{"compound": "Ga₂In₂Sr", "space_group": "I4/mmm, No. 139", "method": "r²SCAN", "formation enthalpy [eV atom⁻¹]": -0.39}
{"compound": "Ta₅GeSi₂", "space_group": "I4/mcm, No. 140", "method": "r²SCAN", "formation enthalpy [eV atom⁻¹]": -0.61}
{"compound": "AlVTi", "space_group": "C2/m, No. 12", "method": "r²SCAN", "formation enthalpy [eV atom⁻¹]": -0.29}
{"compound": "PbGe₄Se₅", "space_group": "C2/m, No. 12", "method": "r²SCAN", "formation enthalpy [eV atom⁻¹]": -0.22}
{"compound": "Zn₅Ag₂Ba", "space_group": "Immm, No. 71", "method": "r²SCAN", "formation enthalpy [eV atom⁻¹]": -0.10}
{"compound": "Ir₂SrGeSi", "space_group": "P4/nmm, No. 129", "method": "r²SCAN", "formation enthalpy [eV atom⁻¹]": -0.78}
{"compound": "SnSr₃N", "space_group": "C2/m, No. 12", "method": "r²SCAN+rVV10", "formation enthalpy [eV atom⁻¹]": -0.80}
{"compound": "ZnRuTi₂", "space_group": "P4/mmm, No. 123", "method": "r²SCAN", "formation enthalpy [eV atom⁻¹]": -0.51}
{"compound": "Nb₂Ta", "space_group": "Cmmm, No. 65", "method": "r²SCAN", "formation enthalpy [eV atom⁻¹]": 0.00}
{"compound": "Bi₂S₃O₁₂", "space_group": "C2/c, No. 15", "method": "r²SCAN", "formation enthalpy [eV atom⁻¹]": -1.45, "measured": "Bi2S3O12 (phase not stated): formation enthalpy -1.5512 eV/atom (298 K)"}
{"compound": "Zn₄Pd₁₅Cr", "space_group": "P4/mmm, No. 123", "method": "r²SCAN", "formation enthalpy [eV atom⁻¹]": -0.29}
{"compound": "C₈H₆Br₃NO", "space_group": "Pca2₁, No. 29", "method": "r²SCAN+rVV10", "formation enthalpy [eV atom⁻¹]": -0.07}
{"compound": "Cs2SnAs2Te6", "space_group": "P-3", "method": "r²SCAN+rVV10", "formation enthalpy [eV atom⁻¹]": -0.45}
{"compound": "Tl5AsS4Cl2", "space_group": "Amm2", "method": "r²SCAN+rVV10", "formation enthalpy [eV atom⁻¹]": -0.61}
{"compound": "Ru₂NiHfB", "space_group": "P4/mmm, No. 123", "method": "r²SCAN", "formation enthalpy [eV atom⁻¹]": -0.53}
{"compound": "LaWN3", "space_group": "Pmc21", "method": "r²SCAN", "formation enthalpy [eV atom⁻¹]": -1.21}
{"compound": "Ni4Pd15Pt", "space_group": "P4/mmm", "method": "r²SCAN", "formation enthalpy [eV atom⁻¹]": 0.01}
{"compound": "KNaWO2F4", "space_group": "P4/nmm", "method": "r²SCAN", "formation enthalpy [eV atom⁻¹]": -2.71}
{"compound": "YPdPt2", "space_group": "P4/mmm", "method": "r²SCAN", "formation enthalpy [eV atom⁻¹]": -1.01}
{"compound": "PtPd₈", "space_group": "I4/mmm, No. 139", "method": "r²SCAN", "formation enthalpy [eV atom⁻¹]": -0.01}
{"compound": "C₁₀H₁₅Cl₂N₃Zn", "space_group": "P1̄, No. 2", "method": "r²SCAN+rVV10", "formation enthalpy [eV atom⁻¹]": -0.23}
{"compound": "MnTiSi₄", "space_group": "P2, No. 3", "method": "r²SCAN", "formation enthalpy [eV atom⁻¹]": -0.30}
{"compound": "La6RuRh", "space_group": "R-3", "method": "r²SCAN", "formation enthalpy [eV atom⁻¹]": -0.32}
{"compound": "CdYCsF₆", "space_group": "Imma, No. 74", "method": "r²SCAN", "formation enthalpy [eV atom⁻¹]": -3.42}
{"compound": "Ga₂Mn₃Dy₃Si", "space_group": "P6̄2m, No. 189", "method": "r²SCAN", "formation enthalpy [eV atom⁻¹]": -0.55}
{"compound": "ZnTl₂Br₃Cl", "space_group": "P2₁/m, No. 11", "method": "r²SCAN+rVV10", "formation enthalpy [eV atom⁻¹]": -1.07}
{"compound": "SnZn₂Rh₅Y₂", "space_group": "P4/mbm, No. 127", "method": "r²SCAN", "formation enthalpy [eV atom⁻¹]": -0.70}
{"compound": "La5RhTe4", "space_group": "I4/mmm", "method": "r²SCAN+rVV10", "formation enthalpy [eV atom⁻¹]": -1.59}
{"compound": "LiRb₃Cs₂I₆", "space_group": "C2/m, No. 12", "method": "r²SCAN+rVV10", "formation enthalpy [eV atom⁻¹]": -1.62}
{"compound": "Ni₃OF₅", "space_group": "P2/m, No. 10", "method": "r²SCAN+U", "formation enthalpy [eV atom⁻¹]": -1.99}
{"compound": "Au₅NiMg₆", "space_group": "Cmmm, No. 65", "method": "r²SCAN", "formation enthalpy [eV atom⁻¹]": -0.51}
{"compound": "SnHPO4", "space_group": "P21/c", "method": "r²SCAN+rVV10", "formation enthalpy [eV atom⁻¹]": -1.91}